C15 TiCo$_2$, neutral Co-site vacancy ($\mathrm{V_{Co}}$), 24-site supercell, μ_Ti at the Ti-rich limit / r²SCAN (remark: doubtful: the cells may be in different spin or electronic states, so their differences needn't come from the stated change) / formation enthalpy: -0.39 eV
w-BN (P63mc), neutral N vacancy, 36-atom cell, B-rich / PET-OMat-S (machine-learned potential) / formation enthalpy: 3.00 eV